Compound & Space group & Functional & Remark & Highest phonon wavenumber at q = 0 (without LO–TO splitting) [cm-1] \\
\hline
Ga$_{7}$P$_{2}$N$_{4}$Sb & R3m & PET-OMAD-S (machine-learned potential) & without LO-TO splitting & 613 \\
GdSbO$_{4}$ & P2/c & PET-OMat-S (machine-learned potential) & without LO-TO splitting & 698 \\